Calculated properties

When 2H-YCuO2 (under 3 GPa) is calculated with HSE06 hybrid DFT, the calculated direct gap E_g,dir is 4.276 eV. We ran HSE06 hybrid DFT on MgCdTe2 (R3m) (+1.5% biaxial strain in the (0001) plane, other dimensions held) and found that its calculated direct gap E_g,dir is 2.065 eV.